Computed values

Compound	Space group	Case	Functional	Remark	Result	experimental value
BeO₂	Pa3̄	+2% isotropic strain within the (001) plane	r2SCAN+D3(BJ)-ATM	-	volume per atom 6.6 Å³/atom	-
Cu₃O	P6₃22	same cell size and shape as Cu₃N	MACE-MPA-0 (machine-learned potential)	without LO-TO splitting	ω_max(Γ) 383 1/cm	-
Ga₅P₂As₂Sb	R3m	same cell size and shape as In₅P₂As₂Sb	GFN1-xTB (tight binding)	-	lowest optical-branch frequency at the BZ center (negative for an imaginary mode) 34.44 1/cm	-
Ga₂Al₅As₅Sb₂	R3m	-	DFT (PBEsol)	-	Debye temperature from elastic wave velocities 332.4 K	-
Ti₄GePN₂	P6̄m2	-	DFT (PBEsol)	without LO-TO splitting	ω_max(Γ) 583 1/cm	-
AuSBr	P1̄	-	r2SCAN+D3(BJ)	-	volume per atom 25.2 Å³/atom	-
ordered HfSe₁.₅Te₀.₅	Cm	external pressure of 2 GPa	r2SCAN+D3(BJ)	-	lowest optical-branch frequency at the BZ center (negative for an imaginary mode) 58.98 1/cm	-
Ta₂CrCo₃	R3̄m	-	SevenNet-0 (machine-learned potential)	-	bulk modulus B 209 GPa	-
GaAl₃N₃As	Cm	external pressure of 8 GPa	DFT (PBEsol)	-	density of states within about 0.2 eV of the Fermi energy 0.086 states/eV per atom	-
SrPbTeO₆	P312	-	MACE-MPA-0+D3(BJ) (machine-learned potential)	-	volume per atom 15.6 Å³/atom	-
Cd₃Hg₃Se₅Te	P3m1	-1.5% isotropic strain within the (101̄0) plane	r2SCAN+D4+SOC	-	E_strained − E_unstrained 2.715 meV atom⁻¹; average in-plane stress (tensile positive) -0.974 GPa	-
Ba₂FeO₃	Immm	-	HISS	doubtful: it relaxed to a cell whose proportions differ from the given one's by over 8%	Debye temperature from elastic wave velocities 339.3 K	-
CuGa₂AsS₂	I4̄m2	[100] axis strained uniaxially by +1%	PET-MAD-S 1.6+D3(BJ) (machine-learned potential)	-	volume per atom 19.8 Å³/atom	-
Mg₄SiGe₃N₈	P1	-	PET-MAD-S 1.6 (machine-learned potential)	-	bulk modulus B 162 GPa	-
In3GaP3As	Cm	-	r2SCAN meta-GGA	without LO-TO splitting	ω_max(Γ) 350 1/cm	-
Zr₅Ta	P6̄2m	-	HSE06 hybrid DFT	-	formation enthalpy 0.10 eV atom⁻¹	-
Cs₂K₂ZnP₂	R3̄m	+0.75% isotropic strain within the (112̄0) plane	r2SCAN meta-GGA	-	static relative permittivity 9.0	-
TiMo3CN3	P3m1	-	RPA@r2SCAN	-	formation enthalpy -0.63 eV atom⁻¹	-
GdOH	P4/nmm	-	r2SCAN meta-GGA	-	VRH shear modulus G 90.62 GPa; Young's modulus E in the Hill approximation 223.5 GPa; C11 297.9 GPa; C12 58.26 GPa; C13 79.37 GPa; C33 231.4 GPa	-
Al₄NP₂As	Pmm2	[001] axis strained uniaxially by -1%	HSE06 hybrid DFT	-	calculated band-gap energy 1.63 eV	-
ordered In₀.₇₅Al₀.₂₅N	Pm	-	HSE06 hybrid DFT	-	volume per atom 14.1 Å³/atom	-
Ta₅V	P4/mmm	[110] axis strained uniaxially by +3%	r2SCAN+D3(BJ)-ATM	-	density of states within about 0.2 eV of the Fermi energy 1.377 states/eV per atom; E_strained − E_unstrained 7.060 meV atom⁻¹; σ_uniaxial (tensile > 0) 4.490 GPa	-
ScGaAl2N4	P-42m	-	AM05	-	formation enthalpy -1.29 eV atom⁻¹	-
ScGaAl3As5	Imm2	-	r2SCAN+rVV10	-	formation enthalpy -0.64 eV atom⁻¹	-
Zr₄PtGa	I422	-	PET-OMat-S (machine-learned potential)	without LO-TO splitting	ω_max(Γ) 228 1/cm	-
CsRbAuF₆	Cm	+1% isotropic strain within the (010) plane	r2SCAN meta-GGA	-	unit cell dimension a 11.05 angstrom; cell parameter along the b axis 5.993 angstrom; mass per unit volume 5.344 g/cm^3; nearest-neighbor distance averaged over all atoms 2.224 angstrom; minimum first-shell coordination distance d_min of Rb 2.954 angstrom; ε_⊥ (normal to the (010) plane) -0.677 %	-
SnS	P3m1	-	r2SCAN+rVV10	-	formation enthalpy -0.45 eV atom⁻¹	SnS (Pnma): formation enthalpy = -100 kJ/mol (298 K)
ordered CdSe₀.₂₅Te₀.₇₅	Pm	-1.5% isotropic strain within the (001) plane	GLLB-SC	-	calculated minimum direct band gap 1.065 eV	-
Li2CdGeBr6	R3	-	r2SCAN+D3(BJ)	-	calculated band-gap energy 2.86 eV	-
SrLu2O4	Fd-3m	-	r2SCAN+D4	-	one-third of the trace of the high-frequency dielectric tensor 3.603; long-wavelength index of refraction (isotropic average) 1.898; n_e − n_o 0.000	-
CrNi₃S₄	P4̄3m	-	HSE06 hybrid DFT	-	density of states within about 0.2 eV of the Fermi energy 0.718 states/eV per atom	-
AlIn₃NP₃	Cm	sheared by +3.6% between the [100] and [010] axes	r2SCAN meta-GGA	-	lowest optical-branch frequency at the BZ center (negative for an imaginary mode) 57.19 1/cm	-